Computed values

formula, space group, functional, lowest optical phonon frequency at Γ (imaginary shown as negative) [cm-1]
InAlSe₃, R32, MACE-MPA-0 (machine-learned potential), 47.34